First-principles data

Calculations on Ag6AlIn3 [Cm] with LDA (remark: doubtful) yield a DOS within ~0.2 eV of E_F of 0.302 states/eV per atom.